formula & space group & theory & bulk modulus B_0 [GPa] \\
\hline
Ga2Te3 & Cc & DFT (r2SCAN) & 27 \\